With r2SCAN, we obtain for the C_i–P_Ru defect pair in hexagonal Ru (P6_3/mmc) (96-site supercell, pair distance 1.74 Å, no shared host neighbors, C coordinated to 4 Ru) a P off-site displacement of 0.57 Å.